When gaseous InOF (name: fluorooxoindium) is calculated with binary-encounter-Bethe (BEB) theory on G0W0 levels//ωB97X-D3(BJ) (remark: not checked against measurements), the total electron-impact ionization cross section at 12 eV is 0.311 Å², the total electron-impact ionization cross section at 15 eV is 1.00 Å², the total electron-impact ionization cross section at 20 eV is 2.32 Å², the total electron-impact ionization cross section at 30 eV is 4.21 Å², the total electron-impact ionization cross section at 50 eV is 6.31 Å² and the total electron-impact ionization cross section at 70 eV is 7.07 Å².
We ran binary-encounter-Bethe (BEB) theory on G0W0 levels//ωB97X-D3(BJ) on gaseous RuO2Cl2 (name: dichlorodioxoruthenium) (remark: not checked against measurements) and found that its total electron-impact ionization cross section at 12 eV is 0.140 Å², its total electron-impact ionization cross section at 15 eV is 1.48 Å², its total electron-impact ionization cross section at 20 eV is 4.56 Å², its total electron-impact ionization cross section at 30 eV is 8.97 Å², its total electron-impact ionization cross section at 50 eV is 12.9 Å² and its total electron-impact ionization cross section at 70 eV is 13.9 Å².
We ran binary-encounter-Bethe (BEB) theory on G0W0 levels//ωB97X-D3(BJ) on gaseous MnO(OH)2 (name: dihydroxooxomanganese) (remark: not checked against measurements) and found that its total electron-impact ionization cross section at 12 eV is 0.0785 Å², its total electron-impact ionization cross section at 15 eV is 0.832 Å², its total electron-impact ionization cross section at 20 eV is 2.57 Å², its total electron-impact ionization cross section at 30 eV is 5.18 Å², its total electron-impact ionization cross section at 50 eV is 7.81 Å² and its total electron-impact ionization cross section at 70 eV is 8.77 Å².
We ran binary-encounter-Bethe (BEB) theory on G0W0 levels//ωB97X-D3(BJ) on gaseous BH2Br (name: bromoborane) (remark: not checked against measurements) and found that its total electron-impact ionization cross section at 12 eV is 0.180 Å², its total electron-impact ionization cross section at 15 eV is 1.13 Å², its total electron-impact ionization cross section at 20 eV is 2.91 Å², its total electron-impact ionization cross section at 30 eV is 5.21 Å², its total electron-impact ionization cross section at 50 eV is 6.77 Å² and its total electron-impact ionization cross section at 70 eV is 6.90 Å².
We ran binary-encounter-Bethe (BEB) theory on G0W0 levels//ωB97X-D3(BJ) on gaseous AsCl2(OEt) (name: dichloro(ethoxy)arsine) (remark: not checked against measurements) and found that its total electron-impact ionization cross section at 12 eV is 0.290 Å², its total electron-impact ionization cross section at 15 eV is 2.26 Å², its total electron-impact ionization cross section at 20 eV is 6.34 Å², its total electron-impact ionization cross section at 30 eV is 12.1 Å², its total electron-impact ionization cross section at 50 eV is 16.8 Å² and its total electron-impact ionization cross section at 70 eV is 17.8 Å².
We ran binary-encounter-Bethe (BEB) theory on G0W0 levels//ωB97X-D3(BJ) on gaseous HfCl3(NCO) (name: trichloro(isocyanato)hafnium) (remark: not checked against measurements) and found that its total electron-impact ionization cross section at 12 eV is 0.0372 Å², its total electron-impact ionization cross section at 15 eV is 1.93 Å², its total electron-impact ionization cross section at 20 eV is 6.18 Å², its total electron-impact ionization cross section at 30 eV is 12.1 Å², its total electron-impact ionization cross section at 50 eV is 16.9 Å² and its total electron-impact ionization cross section at 70 eV is 18.0 Å².
We ran binary-encounter-Bethe (BEB) theory on G0W0 levels//ωB97X-D3(BJ) on gaseous GeCl3(SMe) (name: trichloro(methanethiolato)germane) (remark: not checked against measurements) and found that its total electron-impact ionization cross section at 12 eV is 0.387 Å², its total electron-impact ionization cross section at 15 eV is 2.81 Å², its total electron-impact ionization cross section at 20 eV is 7.70 Å², its total electron-impact ionization cross section at 30 eV is 14.3 Å², its total electron-impact ionization cross section at 50 eV is 19.2 Å² and its total electron-impact ionization cross section at 70 eV is 19.8 Å².
We ran binary-encounter-Bethe (BEB) theory on G0W0 levels//ωB97X-D3(BJ) on gaseous BiOF (name: fluorooxobismuth) (remark: not checked against measurements) and found that its total electron-impact ionization cross section at 12 eV is 0.266 Å², its total electron-impact ionization cross section at 15 eV is 1.07 Å², its total electron-impact ionization cross section at 20 eV is 2.59 Å², its total electron-impact ionization cross section at 30 eV is 4.75 Å², its total electron-impact ionization cross section at 50 eV is 6.66 Å² and its total electron-impact ionization cross section at 70 eV is 7.21 Å².
When gaseous Si(NH2)(OMe)3 (name: aminotrimethoxysilane) is calculated with binary-encounter-Bethe (BEB) theory on G0W0 levels//ωB97X-D3(BJ) (remark: not checked against measurements), the total electron-impact ionization cross section at 12 eV is 0.446 Å², the total electron-impact ionization cross section at 15 eV is 2.03 Å², the total electron-impact ionization cross section at 20 eV is 6.02 Å², the total electron-impact ionization cross section at 30 eV is 12.3 Å², the total electron-impact ionization cross section at 50 eV is 18.1 Å² and the total electron-impact ionization cross section at 70 eV is 19.6 Å².
When gaseous TeO2(OH)2 (name: dihydroxodioxotellurium) is calculated with binary-encounter-Bethe (BEB) theory on G0W0 levels//ωB97X-D3(BJ) (remark: not checked against measurements), the total electron-impact ionization cross section at 12 eV is 0.00410 Å², the total electron-impact ionization cross section at 15 eV is 0.770 Å², the total electron-impact ionization cross section at 20 eV is 2.79 Å², the total electron-impact ionization cross section at 30 eV is 6.07 Å², the total electron-impact ionization cross section at 50 eV is 9.32 Å² and the total electron-impact ionization cross section at 70 eV is 10.4 Å².
We ran binary-encounter-Bethe (BEB) theory on Hartree-Fock orbitals with an ωB97M-V threshold on gaseous RhFCl (name: chlorofluororhodium) (remark: not checked against measurements) and found that its total electron-impact ionization cross section at 12 eV is 0.0744 Å² and its total electron-impact ionization cross section at 15 eV is 0.884 Å².
We ran binary-encounter-Bethe (BEB) theory on Hartree-Fock orbitals with an ωB97M-V threshold on gaseous NbCl4(OSiMe3) (name: tetrachloro(trimethylsiloxo)niobium) (remark: not checked against measurements) and found that its total electron-impact ionization cross section at 12 eV is 0.189 Å², its total electron-impact ionization cross section at 15 eV is 2.32 Å², its total electron-impact ionization cross section at 20 eV is 8.85 Å², its total electron-impact ionization cross section at 30 eV is 18.1 Å², its total electron-impact ionization cross section at 50 eV is 25.9 Å² and its total electron-impact ionization cross section at 70 eV is 27.6 Å².
When gaseous SeO2Br2 (name: dibromodioxoselenium) is calculated with binary-encounter-Bethe (BEB) theory on Hartree-Fock orbitals with an ωB97M-V threshold (remark: not checked against measurements), the total electron-impact ionization cross section at 12 eV is 0.0232 Å².
When gaseous GeFCl (name: chlorofluorogermylene) is calculated with binary-encounter-Bethe (BEB) theory on G0W0 levels//ωB97X-D3(BJ) (remark: not checked against measurements), the total electron-impact ionization cross section at 12 eV is 0.106 Å², the total electron-impact ionization cross section at 15 eV is 0.986 Å², the total electron-impact ionization cross section at 20 eV is 2.76 Å², the total electron-impact ionization cross section at 30 eV is 5.23 Å², the total electron-impact ionization cross section at 50 eV is 7.23 Å² and the total electron-impact ionization cross section at 70 eV is 7.67 Å².
When gaseous TiF4(py) (name: tetrafluoro(pyridine)titanium) is calculated with binary-encounter-Bethe (BEB) theory on G0W0 levels//ωB97X-D3(BJ) (remark: not checked against measurements), the total electron-impact ionization cross section at 12 eV is 0.228 Å², the total electron-impact ionization cross section at 15 eV is 1.22 Å², the total electron-impact ionization cross section at 20 eV is 4.92 Å², the total electron-impact ionization cross section at 30 eV is 11.2 Å², the total electron-impact ionization cross section at 50 eV is 17.4 Å² and the total electron-impact ionization cross section at 70 eV is 19.6 Å².
When gaseous SiMe3Br (name: bromotrimethylsilane) is calculated with binary-encounter-Bethe (BEB) theory on G0W0 levels//ωB97X-D3(BJ) (remark: not checked against measurements), the total electron-impact ionization cross section at 12 eV is 0.600 Å², the total electron-impact ionization cross section at 15 eV is 2.60 Å², the total electron-impact ionization cross section at 20 eV is 6.92 Å², the total electron-impact ionization cross section at 30 eV is 12.6 Å², the total electron-impact ionization cross section at 50 eV is 16.7 Å² and the total electron-impact ionization cross section at 70 eV is 17.2 Å².
We ran binary-encounter-Bethe (BEB) theory on G0W0 levels//ωB97X-D3(BJ) on gaseous ZnCl(O2CH) (name: chloro(formato)zinc) (remark: not checked against measurements) and found that its total electron-impact ionization cross section at 12 eV is 0.0599 Å², its total electron-impact ionization cross section at 15 eV is 1.07 Å², its total electron-impact ionization cross section at 20 eV is 3.04 Å², its total electron-impact ionization cross section at 30 eV is 6.24 Å², its total electron-impact ionization cross section at 50 eV is 9.36 Å² and its total electron-impact ionization cross section at 70 eV is 10.4 Å².
When gaseous n-C4F9 (name: nonafluorobutyl radical) is calculated with binary-encounter-Bethe (BEB) theory on G0W0 levels//ωB97X-D3(BJ) (remark: not checked against measurements), the total electron-impact ionization cross section at 12 eV is 0.0543 Å², the total electron-impact ionization cross section at 15 eV is 0.208 Å², the total electron-impact ionization cross section at 20 eV is 1.59 Å², the total electron-impact ionization cross section at 30 eV is 6.22 Å², the total electron-impact ionization cross section at 50 eV is 11.9 Å² and the total electron-impact ionization cross section at 70 eV is 14.5 Å².
We ran binary-encounter-Bethe (BEB) theory on G0W0 levels//ωB97X-D3(BJ) on gaseous SnFCl (name: chlorofluorotin) (remark: not checked against measurements) and found that its total electron-impact ionization cross section at 12 eV is 0.206 Å², its total electron-impact ionization cross section at 15 eV is 1.31 Å², its total electron-impact ionization cross section at 20 eV is 3.31 Å², its total electron-impact ionization cross section at 30 eV is 5.94 Å², its total electron-impact ionization cross section at 50 eV is 7.97 Å² and its total electron-impact ionization cross section at 70 eV is 8.36 Å².
We ran binary-encounter-Bethe (BEB) theory on Hartree-Fock orbitals with an ωB97M-V threshold on gaseous NbCl5(NHMe2) (name: pentachloro(dimethylamine)niobium) (remark: not checked against measurements) and found that its total electron-impact ionization cross section at 12 eV is 0.181 Å², its total electron-impact ionization cross section at 15 eV is 2.39 Å², its total electron-impact ionization cross section at 20 eV is 8.51 Å², its total electron-impact ionization cross section at 30 eV is 17.1 Å², its total electron-impact ionization cross section at 50 eV is 24.4 Å² and its total electron-impact ionization cross section at 70 eV is 26.0 Å².
We ran binary-encounter-Bethe (BEB) theory on G0W0 levels//ωB97X-D3(BJ) on gaseous SiHMe3 (name: trimethylsilane) (remark: not checked against measurements) and found that its total electron-impact ionization cross section at 12 eV is 0.265 Å², its total electron-impact ionization cross section at 15 eV is 1.60 Å², its total electron-impact ionization cross section at 20 eV is 4.98 Å², its total electron-impact ionization cross section at 30 eV is 9.62 Å², its total electron-impact ionization cross section at 50 eV is 13.0 Å² and its total electron-impact ionization cross section at 70 eV is 13.5 Å².
We ran binary-encounter-Bethe (BEB) theory on G0W0 levels//ωB97X-D3(BJ) on gaseous BrF (name: bromine monofluoride) (remark: not checked against measurements) and found that its total electron-impact ionization cross section at 12 eV is 0.0329 Å², its total electron-impact ionization cross section at 15 eV is 0.563 Å², its total electron-impact ionization cross section at 20 eV is 1.55 Å², its total electron-impact ionization cross section at 30 eV is 3.09 Å², its total electron-impact ionization cross section at 50 eV is 4.50 Å² and its total electron-impact ionization cross section at 70 eV is 4.90 Å².
When gaseous MnO2Cl (name: chlorodioxomanganese) is calculated with binary-encounter-Bethe (BEB) theory on G0W0 levels//ωB97X-D3(BJ) (remark: not checked against measurements; a ground state's spin is unsure), the total electron-impact ionization cross section at 12 eV is 0.0178 Å², the total electron-impact ionization cross section at 15 eV is 0.768 Å², the total electron-impact ionization cross section at 20 eV is 2.73 Å², the total electron-impact ionization cross section at 30 eV is 5.53 Å², the total electron-impact ionization cross section at 50 eV is 8.22 Å² and the total electron-impact ionization cross section at 70 eV is 9.06 Å².
When gaseous AlMe2(OiPr) (name: isopropoxodimethylaluminium (DMAI)) is calculated with binary-encounter-Bethe (BEB) theory on G0W0 levels//ωB97X-D3(BJ) (remark: not checked against measurements), the total electron-impact ionization cross section at 12 eV is 0.511 Å², the total electron-impact ionization cross section at 15 eV is 2.44 Å², the total electron-impact ionization cross section at 20 eV is 7.14 Å², the total electron-impact ionization cross section at 30 eV is 13.8 Å², the total electron-impact ionization cross section at 50 eV is 19.1 Å² and the total electron-impact ionization cross section at 70 eV is 20.1 Å².
We ran binary-encounter-Bethe (BEB) theory on Hartree-Fock orbitals with an ωB97M-V threshold on gaseous InCl2(hfac) (name: dichloro(hexafluoroacetylacetonato)indium) (remark: not checked against measurements) and found that its total electron-impact ionization cross section at 12 eV is 0.151 Å², its total electron-impact ionization cross section at 15 eV is 1.37 Å², its total electron-impact ionization cross section at 20 eV is 4.55 Å², its total electron-impact ionization cross section at 30 eV is 11.3 Å², its total electron-impact ionization cross section at 50 eV is 19.0 Å² and its total electron-impact ionization cross section at 70 eV is 22.0 Å².
We ran binary-encounter-Bethe (BEB) theory on G0W0 levels//ωB97X-D3(BJ) on gaseous TeO2Br2 (name: dibromodioxotellurium) (remark: not checked against measurements) and found that its total electron-impact ionization cross section at 12 eV is 0.0791 Å², its total electron-impact ionization cross section at 15 eV is 1.87 Å², its total electron-impact ionization cross section at 20 eV is 5.32 Å², its total electron-impact ionization cross section at 30 eV is 9.96 Å², its total electron-impact ionization cross section at 50 eV is 13.8 Å² and its total electron-impact ionization cross section at 70 eV is 14.6 Å².
When gaseous TaCl4(OiPr) (name: tetrachloro(isopropoxo)tantalum) is calculated with binary-encounter-Bethe (BEB) theory on G0W0 levels//ωB97X-D3(BJ) (remark: not checked against measurements), the total electron-impact ionization cross section at 12 eV is 0.426 Å², the total electron-impact ionization cross section at 15 eV is 3.50 Å², the total electron-impact ionization cross section at 20 eV is 10.2 Å², the total electron-impact ionization cross section at 30 eV is 19.3 Å², the total electron-impact ionization cross section at 50 eV is 26.6 Å² and the total electron-impact ionization cross section at 70 eV is 28.0 Å².
We ran binary-encounter-Bethe (BEB) theory on G0W0 levels//ωB97X-D3(BJ) on gaseous SiBr4 (name: silicon tetrabromide) (remark: not checked against measurements) and found that its total electron-impact ionization cross section at 12 eV is 0.573 Å², its total electron-impact ionization cross section at 15 eV is 3.75 Å², its total electron-impact ionization cross section at 20 eV is 8.88 Å², its total electron-impact ionization cross section at 30 eV is 15.0 Å², its total electron-impact ionization cross section at 50 eV is 19.1 Å² and its total electron-impact ionization cross section at 70 eV is 19.3 Å².
When gaseous SnHCl3 (name: trichlorohydridotin) is calculated with binary-encounter-Bethe (BEB) theory on Hartree-Fock orbitals with an ωB97M-V threshold (remark: not checked against measurements), the total electron-impact ionization cross section at 12 eV is 0.0104 Å² and the total electron-impact ionization cross section at 15 eV is 1.18 Å².
We ran binary-encounter-Bethe (BEB) theory on G0W0 levels//ωB97X-D3(BJ) on gaseous TeO2Br (name: bromodioxotellurium) (remark: not checked against measurements) and found that its total electron-impact ionization cross section at 12 eV is 0.158 Å², its total electron-impact ionization cross section at 15 eV is 1.53 Å², its total electron-impact ionization cross section at 20 eV is 4.12 Å², its total electron-impact ionization cross section at 30 eV is 7.61 Å², its total electron-impact ionization cross section at 50 eV is 10.6 Å² and its total electron-impact ionization cross section at 70 eV is 11.2 Å².